First-principles data

- Q³ α-cristobalite SiO$_2$(101) surface (4.9 SiOH nm⁻²), band of the rock of CH3 bonded to Si (mixed with the antisymmetric Si-C stretch of CH3 bonded to Si; the 2nd highest in wavenumber of 3 such; 2 modes per cell) at the reacting site before the step O-SiMe3* + SiCl4 → O-SiCl3* + SiMe3Cl (earlier: SiMe3(NMe2) binds at O-H and loses NMe2 as HNMe2), 1.6 nm² cell: HSE06-D3(BJ) (remark: such values missed their lab check in r2SCAN+rVV10) mean harmonic wavenumber weighted by IR intensity 769 cm^-1